* VWMoRu (F-43m, no. 216), neutral point defect Vac_{Mo}, 32-atom cell, from the pure elements: DFT (r2SCAN) formation energy 2.23 eV
* AlSe (P63mc, no. 186), point defect As_{Se} (site 4 of 4), 1 in 24: DFT-LDA (remark: doubtful: it includes the strain energy of another functional's geometry) substitution energy 1.85 eV
* Ca3RhGa3Ge2 (P-62m), neutral Ga vacancy, 27-atom cell, from the pure elements: DFT (PBEsol) formation energy 1.87 eV
* Rh5Pt2 (I4/mmm, no. 139), (100) surface plane, 5.4 Å film: BLYP (remark: doubtful: it includes the strain energy of another functional's geometry) surface energy 1.52 J/m²